Computed values

Formula, Symmetry, Case, Theory, Remark, Result
Pt6Co5Si, Cmmm, -, DFT-r2SCAN, -, "mass per unit volume 15.38 g/cm^3; average nearest-neighbor distance 2.544 Å; unit-cell edge length a 3.837 Å; b 11.63 Å; c lattice constant 7.229 Å; ⟨dNN⟩ (Co site, 12-fold coordination) 2.675 Å"
intermetallic CoAu2In2, P3m1, -, PBEsol+DMFT, -, theoretical band-gap energy 0.00 eV
Lu3O, P63/mcm, -0.8% biaxial strain in the (10-10) plane, PET-OMat-S (machine-learned potential), -, strain energy per atom 1.088 meV/atom; ⟨σ∥⟩ (tension positive) -1.045 GPa
urea (CH4N2O), -, at a pressure of 1 GPa, rVV10, -, hole effective mass (harmonic mean over directions) 4.595 m₀
C12H14N4O2, P2_1/c, at a pressure of 6 GPa, r2SCAN+D3(BJ), -, theoretical band-gap energy 3.18 eV
vanadium zinc aluminum carbide (V4ZnAlC2), P-6m2, [1-100] axis strained uniaxially by +1%, HISS, -, V/N 11.5 Å³ per atom
gamma-tellurium dioxide, -, [010]–[100] shear strain: +6.75%, DFT-r2SCAN, doubtful: two programs disagree under PBEsol, hole effective mass (harmonic mean over directions) 3.415 m₀
ordered CdSe0.75Te0.25, Cm, -, vdW-DF-cx, -, CBM effective mass 0.06 m₀
Hf2Te3SCl4, Cm, -, GW (G₀W₀@r2SCAN), -, theoretical band-gap energy 1.76 eV
intermetallic RuRh3Co2, P3m1, -, DFT (LDA), -, net magnetization 0.53 μB per atom
D022 InPd3, -, -2% biaxial strain parallel to (001), DFT-r2SCAN, -, εzz (z normal to the (001) plane) 3.053 %
intermetallic Ir4Pt3, Imm2, -, PET-OMat-S (machine-learned potential), -, bulk elastic modulus 286 GPa